[MACE-MPA-0 (machine-learned potential)] tetragonal YLa2Ga3 (P4/mmm, No. 123): shear modulus (Hill average) = 24.92 GPa, Young's modulus (Hill average) = 65.34 GPa, elastic constant C11 = 74.44 GPa, elastic constant C12 = 45.54 GPa, elastic constant C13 = 49.93 GPa, elastic constant C33 = 80.96 GPa
[PET-OMat-S (machine-learned potential)] monoclinic Ga3Al2Bi2Sb3 (C2, No. 5): shear modulus (Hill average) = 25.77 GPa, Young's modulus (Hill average) = 63.90 GPa, highest zone-centre vibration of the computed cell = 290.4 cm⁻¹, energy of mixing from Ga3Al2Sb5 and Ga3Al2Bi5 in the C2 structure = 5.481 meV/atom, Poisson's ratio (Hill average) = 0.240, longitudinal speed of sound in a polycrystal = 3.693 km/s
[MACE-MPA-0 (machine-learned potential)] BaIn2Te3Se (C2): shear modulus (Hill average) = 10.37 GPa, Young's modulus (Hill average) = 26.47 GPa, highest zone-centre vibration of the computed cell = 197.6 cm⁻¹, energy of mixing from BaIn2Te4 and BaIn2Se4 in the I422 structure = 12.01 meV/atom, Poisson's ratio (Hill average) = 0.276, longitudinal speed of sound in a polycrystal = 2.550 km/s
[PET-OMAD-S (machine-learned potential)] tetragonal Mg2AgPtSb2 (P-4m2, No. 115): shear modulus (Hill average) = 27.87 GPa, Young's modulus (Hill average) = 74.05 GPa, highest zone-centre vibration of the computed cell = 245.7 cm⁻¹, energy of mixing from MgPtSb and MgAgSb in the F-43m structure = 0.568 meV/atom, Poisson's ratio (Hill average) = 0.328, longitudinal speed of sound in a polycrystal = 3.780 km/s
[MACE-MPA-0 (machine-learned potential)] tetragonal Au4Al2Sn3BiSb2 (I-42m, No. 121): shear modulus (Hill average) = 7.65 GPa, Young's modulus (Hill average) = 22.11 GPa, elastic constant C11 = 95.01 GPa, elastic constant C12 = 53.75 GPa, elastic constant C13 = 55.37 GPa, elastic constant C33 = 89.24 GPa
[PBEsol] NaHSe (R-3m): shear modulus (Hill average) = 8.54 GPa, Young's modulus (Hill average) = 22.54 GPa, elastic constant C11 = 33.20 GPa, elastic constant C12 = 20.89 GPa, elastic constant C13 = 11.36 GPa
[PET-OMAD-S (machine-learned potential)] cubic elemental iron (Fm-3m, No. 225): shear modulus (Hill average) = 197.7 GPa, Young's modulus (Hill average) = 486.4 GPa, elastic constant C11 = 493.5 GPa, elastic constant C12 = 203.8 GPa, elastic constant C44 = 243.5 GPa, Poisson's ratio (Hill average) = 0.230; vs measured: Fe (Im-3m): Poisson's ratio = 0.291 (treated as isotropic solid); Fe (alpha, bcc, Im-3m): shear modulus = 80.26 GPa; Fe (α, bcc, Im-3m): Young's modulus = 207 GPa (298 K)
[MACE-MPA-0 (machine-learned potential)] tetragonal Ca3Pt2Au (P4/mmm, No. 123): shear modulus (Hill average) = 25.23 GPa, Young's modulus (Hill average) = 66.61 GPa, elastic constant C11 = 87.87 GPa, elastic constant C12 = 51.49 GPa, elastic constant C13 = 48.65 GPa, elastic constant C33 = 83.33 GPa
[MACE-MPA-0 (machine-learned potential)] monoclinic Rb4K4Se3S (Pm, No. 6): shear modulus (Hill average) = 8.70 GPa, Young's modulus (Hill average) = 22.23 GPa, highest zone-centre vibration of the computed cell = 170.2 cm⁻¹, energy of mixing from RbKS and RbKSe in the Pnma structure = 3.038 meV/atom, Poisson's ratio (Hill average) = 0.278, longitudinal speed of sound in a polycrystal = 3.092 km/s
[HSE06] Na2YAgIBr5 (P1): shear modulus (Hill average) = 4.68 GPa, Young's modulus (Hill average) = 12.46 GPa, highest zone-centre vibration of the computed cell = 196.3 cm⁻¹, Poisson's ratio (Hill average) = 0.332, longitudinal speed of sound in a polycrystal = 2.217 km/s, transverse speed of sound in a polycrystal = 1.113 km/s
[PBEsol] cubic ordered Na0.25Li0.75Br (Pm-3m, No. 221): shear modulus (Hill average) = 16.62 GPa, Young's modulus (Hill average) = 41.31 GPa, highest zone-centre vibration of the computed cell = 218.7 cm⁻¹, energy of mixing from NaBr and LiBr in the Fm-3m structure = 26.83 meV/atom, Poisson's ratio (Hill average) = 0.243, longitudinal speed of sound in a polycrystal = 3.743 km/s
[PBE0] orthorhombic Mg3HfZr2Ir3Al3 (Imm2, No. 44): shear modulus (Hill average) = 73.62 GPa, Young's modulus (Hill average) = 190.9 GPa, highest zone-centre vibration of the computed cell = 375.8 cm⁻¹, energy of mixing from MgZrIrAl and MgHfIrAl in the F-43m structure = -0.151 meV/atom, Poisson's ratio (Hill average) = 0.297, longitudinal speed of sound in a polycrystal = 5.252 km/s
[r2SCAN] CdAs2 (Pna21): shear modulus (Hill average) = 22.55 GPa, Young's modulus (Hill average) = 58.89 GPa, Poisson's ratio (Hill average) = 0.306, longitudinal speed of sound in a polycrystal = 3.907 km/s, transverse speed of sound in a polycrystal = 2.067 km/s
[SevenNet-0 (machine-learned potential)] cubic TiNbMo4 (F-43m, No. 216): shear modulus (Hill average) = 25.37 GPa, Young's modulus (Hill average) = 72.74 GPa, elastic constant C11 = 204.7 GPa, elastic constant C12 = 171.4 GPa, elastic constant C44 = 33.64 GPa, Poisson's ratio (Hill average) = 0.434
[PET-OMat-S (machine-learned potential)] hexagonal YNiSi (P63/mmc, No. 194): shear modulus (Hill average) = 37.26 GPa, Young's modulus (Hill average) = 99.41 GPa, elastic constant C11 = 172.3 GPa, elastic constant C12 = 100.1 GPa, elastic constant C13 = 78.85 GPa, elastic constant C33 = 98.24 GPa
[LDA] BiSbSeTe2 (P2/m): shear modulus (Hill average) = 24.35 GPa, Young's modulus (Hill average) = 60.68 GPa, Poisson's ratio (Hill average) = 0.246
[MACE-MPA-0 (machine-learned potential)] hexagonal TaV2N3 (P63mc, No. 186) (remark: doubtful: it relaxed to a cell whose proportions differ from the given one's by over 8%): shear modulus (Hill average) = 12.33 GPa, Young's modulus (Hill average) = 36.25 GPa, elastic constant C11 = 216.7 GPa, elastic constant C12 = 203.9 GPa, elastic constant C13 = 185.8 GPa, elastic constant C33 = 234.7 GPa
[PET-MAD-S 1.6 (machine-learned potential)] hexagonal KTlSi (P-6m2, No. 187): shear modulus (Hill average) = 17.71 GPa, Young's modulus (Hill average) = 42.96 GPa, elastic constant C11 = 72.61 GPa, elastic constant C12 = 21.79 GPa, elastic constant C13 = 4.65 GPa, elastic constant C33 = 36.36 GPa
[MACE-MPA-0 (machine-learned potential)] cubic HfRu3B (Pm-3m, No. 221): shear modulus (Hill average) = 136.4 GPa, Young's modulus (Hill average) = 344.2 GPa, elastic constant C11 = 446.5 GPa, elastic constant C12 = 138.4 GPa, elastic constant C44 = 125.7 GPa, Poisson's ratio (Hill average) = 0.262
[PET-OMat-S+D3(BJ) (machine-learned potential)] tetragonal RbBaAs (P4/nmm, No. 129): shear modulus (Hill average) = 7.15 GPa, Young's modulus (Hill average) = 18.93 GPa, elastic constant C11 = 26.98 GPa, elastic constant C12 = 18.76 GPa, elastic constant C13 = 8.85 GPa, elastic constant C33 = 33.78 GPa
[PBEsol] monoclinic CsLiZrBr4Cl2 (C2, No. 5): shear modulus (Hill average) = 4.48 GPa, Young's modulus (Hill average) = 11.93 GPa, Poisson's ratio (Hill average) = 0.332, longitudinal speed of sound in a polycrystal = 2.324 km/s, transverse speed of sound in a polycrystal = 1.165 km/s
[EAM (force field)] Zr2Fe2Al (Immm): shear modulus (Hill average) = 36.42 GPa, Young's modulus (Hill average) = 100.3 GPa, Poisson's ratio (Hill average) = 0.378, longitudinal speed of sound in a polycrystal = 5.371 km/s, transverse speed of sound in a polycrystal = 2.382 km/s, elastic Debye temperature = 313.6 K
[r2SCAN] tetragonal CaMgSn (P4/nmm, No. 129): shear modulus (Hill average) = 31.47 GPa, Young's modulus (Hill average) = 76.01 GPa, elastic constant C11 = 93.65 GPa, elastic constant C12 = 10.33 GPa, elastic constant C13 = 25.54 GPa, elastic constant C33 = 79.60 GPa
[PET-OMat-S (machine-learned potential)] cubic OsPdSb (F-43m, No. 216): shear modulus (Hill average) = 43.33 GPa, Young's modulus (Hill average) = 119.8 GPa, elastic constant C11 = 229.9 GPa, elastic constant C12 = 139.9 GPa, elastic constant C44 = 42.27 GPa, Poisson's ratio (Hill average) = 0.383